Cu2O(100) with 5.6 bridging OH per nm² (a model of copper's native oxide), reaction HfCl4 → HfCl3* + Cl* at a full inhibitor layer of (dimethylamino)trimethylsilane (bound by SiMe3(NMe2) + H* → SiC3H9* + C2H7N; 2.8 per nm²), less one molecule per cell,, 1.43 nm² cell by optB88-vdW//r²SCAN+rVV10 (remark: not checked against measurements; from a constrained structure, not a true saddle) → apparent activation energy relative to the separated reactants -1.17 eV, activation barrier from the adsorbed state 0.42 eV, increase in TS energy caused by the inhibitor, relative to the uninhibited surface, each at its best site -0.18 eV
a-SiO2 (4.1 OH/nm²), reaction [C6H4N3]* + MoCl5 → Cl* + [C6H4N3]MoCl4 at a full inhibitor layer of benzotriazole (bound by benzotriazole + OH* → C6H4N3* + H2O; 2.1 per nm²), less one molecule per cell,, 1.45 nm² surface unit cell by rev-vdW-DF2//r²SCAN+rVV10 (remark: not checked against measurements; from a constrained structure, not a true saddle; one patch of a glass that a learned potential made; the reference layer relaxed to a lower form; the slab has a lower form) → apparent activation energy relative to the separated reactants 0.92 eV, activation barrier from the adsorbed state 1.76 eV
amorphous InGaZnO4 with 6.9 OH per nm², reaction O-H* + Ru(EtCp)2 → O-Ru(EtCp)* + EtCpH (Ru(EtCp)2 = bis(ethylcyclopentadienyl)ruthenium) at a full inhibitor layer of butanethiol (bound by BuSH + OH* → C4H9S* + H2O; 5.2 per nm²), 1.16 nm² cell by r²SCAN+rVV10 (remark: not checked against measurements; from a constrained structure, not a true saddle; one patch of a glass that a learned potential made; the slab has a lower form) → apparent activation energy relative to the separated reactants 5.48 eV, activation barrier from the adsorbed state 6.17 eV, increase in TS energy caused by the inhibitor, relative to the uninhibited surface, each at its best site 4.86 eV
a-TiO2 (4.1 OH/nm²), reaction O-H* + Mo(PhEt)2 → O-Mo(PhEt)(PhEt·H)* (Mo(PhEt)2 = bis(ethylbenzene)molybdenum), 1.46 nm² surface unit cell by r²SCAN+rVV10 (remark: this method missed its lab check on barriers; a lower path may exist; a spin crossing wasn't calculated; a structure isn't fully relaxed; its electronic state is in doubt; one patch of a glass that a learned potential made; the path was followed in a higher electronic state) → apparent activation energy relative to the separated reactants -0.17 eV
amorphous-like RuO2 layer on Ru(0001) with 3.8 surface OH per nm² (modelling Ru's native oxide), reaction O-H* + Ru(tmm)(CO)3 → O-Ru(CO)3(tmm·H)* (Ru(tmm)(CO)3 = tricarbonyl(trimethylenemethane)ruthenium) at a full inhibitor layer of bis(dimethylamino)dimethylsilane (bound by SiMe2(NMe2)2 + H* → SiC4H12N* + C2H7N; 1.9 per nm²), 1.57 nm² surface unit cell by rev-vdW-DF2//r²SCAN+rVV10 (remark: not checked against measurements; from a constrained structure, not a true saddle; its electronic state is in doubt; one patch of a glass that a learned potential made; the true top may be higher) → apparent activation energy relative to the separated reactants 1.32 eV, activation barrier from the adsorbed state 1.78 eV, increase in TS energy caused by the inhibitor, relative to the uninhibited surface, each at its best site 1.21 eV
clean (0001) surface of ruthenium, reaction HfCp(NMe2)3 → Hf(C5H5)(NMe2)2* + NMe2* (HfCp(NMe2)3 = (cyclopentadienyl)tris(dimethylamido)hafnium) at a full inhibitor layer of butanal (bound by butanal → C4H7O* + ½ H2; 3.8 per nm²), less one molecule per cell,, 1.57 nm² surface unit cell by optB88-vdW//r²SCAN+rVV10 (remark: not checked against measurements; from a constrained structure, not a true saddle; the inhibitors move aside, over an unknown barrier; the top may be a constrained point on the way into the layer) → apparent activation energy relative to the separated reactants 0.02 eV, increase in TS energy caused by the inhibitor, relative to the uninhibited surface, each at its best site 1.72 eV
clean (110) surface of tungsten, reaction Mo(CO)6 → Mo(CO)5* + CO*, 1.13 nm² surface unit cell by r²SCAN+rVV10 (remark: this method missed its lab check on barriers; from a constrained structure, not a true saddle) → apparent activation energy relative to the separated reactants -5.60 eV
SiN:H (amorphous, H content 20 at.%, model Si44N62H26), reaction Si-H + CH3OH → Si-OCH3 + H2 of one molecule with one Si-H bond, lowest identified by screening such bonds by rev-vdW-DF2 on r²SCAN+rVV10 geometries (remark: barely checked against measurements; the glass is a bond-switching model; probably about 0.2 eV too low, to judge by coupled cluster on molecules) → energy of the transition state with respect to the separated reactants (free molecule and glass) 0.68 eV
bare TiSi2 (C54) (001), reaction Hf(NEtMe)4 → Hf(NEtMe)3* + NEtMe* (with further changes of bonds; Hf(NEtMe)4 = tetrakis(ethylmethylamido)hafnium), 1.57 nm² surface unit cell by rev-vdW-DF2//r²SCAN+rVV10 (remark: r2SCAN+rVV10 missed its lab check on barriers; its electronic state is in doubt; other bonds change too; the saddle may be that of another motion; the slab has a lower form) → apparent activation energy relative to the separated reactants -2.55 eV
SiBCN (amorphous, 8 at% H, model formula Si28B24N54C8H10), reaction Si-C + H2O → Si-OH + H-C of one molecule with one Si-C bond, single bond of length 1.82 Å chosen for a low saddle-point energy, nearest neighbours 3 N and 1 C for the attacked Si, 1 B and 2 Si for the leaving C, angles to the bond at the latter 106° and 133° by rev-vdW-DF2 on r²SCAN+rVV10 geometries (remark: barely checked against measurements; the glass is a bond-switching model; other bonds change too; this glass's gap and easiest reactions may be those of defects; probably about 0.2 eV too low, to judge by coupled cluster on molecules; the attacked bond doesn't fully break; counted from a lower form of the glass) → energy of the transition state with respect to the separated reactants (free molecule and glass) 0.04 eV
bare (100) face of TiN, reaction MoO2Cl2 → MoO2Cl* + Cl* at a full inhibitor layer of diethyl sulfide (bound by Et2S → C2H5S* + C2H5*; 2.2 per nm²), 1.78 nm² surface unit cell by rev-vdW-DF2//r²SCAN+rVV10 (remark: not checked against measurements; its electronic state is in doubt) → apparent activation energy relative to the separated reactants -1.52 eV, activation barrier from the adsorbed state 0.97 eV, increase in TS energy caused by the inhibitor, relative to the uninhibited surface, each at its best site 1.73 eV
Mo native oxide, modeled as a-MoO3 with 4.1 OH/nm², reaction O-H* + HfI4 → O-HfI3* + HI, 1.46 nm² surface unit cell by HSE06-D3(BJ)//r²SCAN+rVV10 (remark: r2SCAN+rVV10 missed its lab check on barriers; one patch of a glass that a learned potential made) → apparent activation energy relative to the separated reactants -0.94 eV